h-BN monolayer, free-standing, with a 21.8° tilt grain boundary of 5- and 7-membered rings with like-atom N-N bonds, and one Mn atom, adsorption geometry, approach from the underside by r²SCAN+rVV10 → net atomic charge of Mn from Bader analysis 0.05 e, local magnetic moment on the Mn atom from Hirshfeld partitioning 5.01 μB, net spin magnetization 5 μB, r$_{min}$(Mn–B) 3.57 angstrom, r$_{min}$(Mn–N) 3.58 angstrom
surface reaction CH$_3$CH$_2$OH_ads → CH$_3$CHOH_ads + H_ads on Mo(110) with 1.8 × 10¹⁴ cm⁻² of preadsorbed CH$_2$CHCHCH$_2$, simulation cell of 1.12 nm² in the surface plane by RPBE//rev-vdW-DF2 → forward activation barrier from the adsorbed reactant 0.82 eV, reverse barrier referenced to the products adsorbed separately 0.98 eV, transition-state energy relative to that on the clean surface, both referenced to the gas phase 0.21 eV
otherwise hydrogen-covered AlN(0001) surface, reaction GaH(g) + NH2* → NH(GaH2)* (insertion in a surface bond) at a surface Al atom, 0.75 ML H coverage, H on an adjacent Al, 1.00 nm² surface cell by ωB97M-V//r²SCAN+rVV10 (remark: not checked against measurements; the surface rearranged as it relaxed) → energy of adsorption before reaction, with negative values for bound states -2.48 eV, reaction energy with the separated reactants as the zero of energy, to the product -1.93 eV
gaseous AlMe2(OAc), name: (acetato)dimethylaluminium by r²SCAN-D4//ωB97X-D3(BJ) (remark: not checked against measurements) → VIE 9.32 eV, adiabatic ionisation energy 8.59 eV